Computed values

monoclinic YInSc2Al2N6 [C2, No. 5] / rev-vdW-DF2 (remark: doubtful: it includes the strain energy of another functional's geometry) / excess enthalpy over a mechanical mixture of Imm2 YScAlN3 and Imm2 InScAlN3: -12.05 meV/atom